Calculated properties

linear response in PBEsol run on LaRuN₂ [No. 123] finished: electron-phonon coupling λ = 0.56